Compound & Symmetry & Case & Theory & E$_{form}$ [eV atom⁻¹] \\
\hline
Mn3Ga3C & Pbcm & - & GGA-PBEsol & -0.1 \\
IrSe$_6$SnTe & C2/m & - & r²SCAN+rVV10 & -0.3 \\
alpha-nitrogen & Pa$\bar{3}$ & non-spin-polarized & r²SCAN & 0.0 \\
MgMoO$_6$Pt & I4$_1$/amd & - & r²SCAN & -1.7 \\
F$_6$GeTi & R$\bar{3}$ & - & r²SCAN & -3.1 \\
Al$_2$MnNiO$_6$ & R3 & - & r²SCAN+U & -2.5 \\
GeO$_5$Zn$_3$ & P2 & - & r²SCAN & -1.7 \\
hexagonal Sn$_5$Ti$_6$ & - & - & r²SCAN & -0.4 \\
Ge$_3$Ni$_2$O$_8$ & R$\bar{3}$m & - & r²SCAN+U & -1.6 \\
Cu2RuO3 & C2/m & - & r²SCAN & -0.8 \\
Cs$_4$NNaPbS$_3$ & P1 & - & r²SCAN & -1.0 \\
AsBO$_6$Si & P1 & - & r²SCAN+rVV10 & -2.2 \\
Nb2VO5 & P21/c & - & r²SCAN+U & -2.7 \\
Hf$_2$Na$_5$S$_8$Sc & C2/m & - & HSE & -1.7 \\
GaS$_2$ & P2$_1$/c & - & r²SCAN+rVV10 & -0.6 \\
AlBNa$_2$O$_4$ & Pna2$_1$ & - & r²SCAN & -2.5 \\